Simulation summary

α-cristobalite SiO₂(101) (Si-H coverage 4.9 nm⁻²), (dimethylamino)trimethylsilane adsorbed, surface cell area 1.63 nm² by r²SCAN+rVV10 => shift in the slab cell's dipole moment caused by adsorption (positive end towards vacuum counted as positive) 0.03 e Å, zero-point energy correction to the adsorption energy 0.02 eV, ΔS_ads^harm at 250 °C, 1 bar -170 J/(mol K)
W(110) (clean surface), H2 adsorbed on a full inhibitor layer of butanethiol (bound by BuSH → C4H9* + S* + ½ H2; 2.7 per nm²), surface cell area 1.48 nm² by r²SCAN+rVV10 => shift in the slab cell's dipole moment caused by adsorption (positive end towards vacuum counted as positive) -0.01 e Å, work-function shift on adsorption 0.00 eV, zero-point energy correction to the adsorption energy 0.04 eV, ΔS_ads^harm at 250 °C, 1 bar -60 J/(mol K)
TiN(111), with a full layer of O in the places of the next N, and H on one O in three, carrying the product of O-H* + RuO4 → O* and (RuO4·H)*, H2 adsorbed, 0.93 nm² cell by r²SCAN+rVV10 (remark: a structure isn't fully relaxed; includes a rearrangement of the surface; the adsorbed molecule has a nearly broken bond; the reference surface relaxed to a lower form) => shift in the slab cell's dipole moment caused by adsorption (positive end towards vacuum counted as positive) 0.43 e Å, work-function shift on adsorption -0.85 eV, zero-point energy correction to the adsorption energy 0.17 eV, ΔS_ads^harm at 250 °C, 1 bar -129 J/(mol K)
a-Si₃N₄ with 4.3 NH₂/nm² and 4.3 NH/nm², (tert-butylimido)tris(dimethylamido)tantalum adsorbed, surface cell area 1.16 nm² by r²SCAN+rVV10 (remark: crowded by its periodic images; one patch of a glass that a learned potential made; the slab has a lower form) => shift in the slab cell's dipole moment caused by adsorption (positive end towards vacuum counted as positive) -0.17 e Å, zero-point energy correction to the adsorption energy 0.03 eV, ΔS_ads^harm at 250 °C, 1 bar -219 J/(mol K)
bare noncrystalline Al₂O₃, methoxo(methyl)bis(methylcyclopentadienyl)hafnium adsorbed, surface cell area 1.11 nm² by r²SCAN+rVV10 (remark: one patch of a glass that a learned potential made; the adsorbed molecule has a nearly broken bond) => shift in the slab cell's dipole moment caused by adsorption (positive end towards vacuum counted as positive) 0.56 e Å, zero-point energy correction to the adsorption energy 0.10 eV, ΔS_ads^harm at 250 °C, 1 bar -249 J/(mol K)
Ru(0001) (clean surface), (diisopropylamino)silane adsorbed, surface cell area 1.01 nm² by r²SCAN+rVV10 (remark: a lower, reacted state exists) => shift in the slab cell's dipole moment caused by adsorption (positive end towards vacuum counted as positive) 0.50 e Å, work-function shift on adsorption -0.91 eV, zero-point energy correction to the adsorption energy -0.08 eV, ΔS_ads^harm at 250 °C, 1 bar -190 J/(mol K)
Si0.5Ge0.5(100), with OH on each dimer's Si and H on its Ge, on alternate sides of the row, butanethiol adsorbed, surface cell area 1.22 nm² by r²SCAN+rVV10 (remark: one random arrangement of the alloy) => shift in the slab cell's dipole moment caused by adsorption (positive end towards vacuum counted as positive) 0.15 e Å, zero-point energy correction to the adsorption energy 0.04 eV, ΔS_ads^harm at 250 °C, 1 bar -174 J/(mol K)